Calculated properties

## NbFeSb (F-43m), sheared by +4.5% between the [001] and [110] axes
r²SCAN results
remark: without LO-TO splitting
highest zone-center phonon: 277 cm-1

## Ga3Al3P5As (P3m1), on the lattice of In3Al3P5As
GGA-PBEsol results
calculated smallest direct gap: 0.771 eV